{"compound": "monoclinic ZnLiNa3TeO6", "space_group": "C2", "method": "r2SCAN", "O a-axis RMS displacement at 298 K [Å]": 0.079, "root-mean-square displacement of oxygen atoms along b at 298 K [Å]": 0.078, "r.m.s. amplitude of thermal vibration of O along the c-axis at T = 298 K [Å]": 0.079}
{"compound": "double perovskite YBa2SbO6", "system": "holes", "method": "HSE06+SOC", "thermoelectric power at 600 K and a carrier density of 1e+18 cm⁻³ [μV/K]": 812, "thermoelectric power at 600 K and a carrier density of 1e+19 cm⁻³ [μV/K]": 613, "thermoelectric power at 600 K and a carrier density of 1e+20 cm⁻³ [μV/K]": 415, "thermoelectric power at 600 K and a carrier density of 1e+21 cm⁻³ [μV/K]": 218}
{"compound": "tetragonal vanadium nitride VN", "space_group": "I41md", "method": "r2SCAN+SOC", "remark": "The undoped crystal's own electrons and holes change the coefficient by 10 μV/K or more up to 10¹⁹ per cm³ at 300 K, up to 10²⁰ at 600 K and up to 10²⁰ at 900 K, and the second set's often at heavier doping and lower temperature too. Those values hang on the gap, and on giving electrons and holes the same relaxation time. r2SCAN usually makes a gap too narrow. HSE06 gives these bands a gap of 0.34 eV", "intrinsic Seebeck coefficient along the a axis at 300 K [μV/K]": 114, "intrinsic Seebeck coefficient along the a axis at 600 K [μV/K]": 58, "intrinsic Seebeck coefficient along the a axis at 900 K [μV/K]": 42, "Seebeck coefficient Sc of the undoped material at 300 K [μV/K]": -11, "Seebeck coefficient Sc of the undoped material at 600 K [μV/K]": -3, "Seebeck coefficient Sc of the undoped material at 900 K [μV/K]": 4}
{"compound": "PbFCl-type CaHCl", "space_group": "P4/nmm", "method": "r2SCAN", "specific heat at constant volume at 298 K [J/g·K]": 0.688}
{"compound": "orthorhombic strontium niobium oxide Sr2Nb2O7", "space_group": "Cmcm", "system": "electrons", "method": "r2SCAN+SOC", "thermoelectric power at 900 K and a carrier density of 1e+18 cm⁻³ [μV/K]": -641, "thermoelectric power at 900 K and a carrier density of 1e+19 cm⁻³ [μV/K]": -444, "thermoelectric power at 900 K and a carrier density of 1e+20 cm⁻³ [μV/K]": -254, "thermoelectric power at 900 K and a carrier density of 1e+21 cm⁻³ [μV/K]": -118}
{"compound": "orthorhombic LaBaON", "space_group": "Pca21", "method": "r2SCAN", "Fröhlich α (electrons)": 1.48, "electron-polaron binding energy Eb [meV]": 83, "electron polaron effective mass [m₀]": 0.60, "valence-band Fröhlich constant": 2.99, "polaron binding energy for holes [meV]": 171, "m* (hole polaron) [m₀]": 3.5}
{"compound": "trigonal barium calcium arsenide BaCa2As2", "space_group": "P-3m1", "method": "HSE06", "ε∞": 6.35, "RI": 2.52, "double refraction": 0.056, "normal-incidence reflectance below the band gap": 0.186, "electronic part of the polarisability (αel) [Å³ per formula unit]": 24.9}
{"compound": "ZrCoP", "space_group": "Pnma", "method": "r2SCAN+SOC", "remark": "The undoped crystal's own electrons and holes change the coefficient by 10 μV/K or more up to 10²¹ per cm³ at 300 K, up to 10²¹ at 600 K and up to 10²¹ at 900 K, and the second set's often at heavier doping and lower temperature too. Those values, of which some even have their sign reversed, hang on the overlap, and on giving electrons and holes the same relaxation time. r2SCAN can close a real gap. HSE06 gives these bands no gap", "Seebeck coefficient Sc of the undoped material at 300 K [μV/K]": -58, "Seebeck coefficient Sc of the undoped material at 600 K [μV/K]": -57, "Seebeck coefficient Sc of the undoped material at 900 K [μV/K]": -56}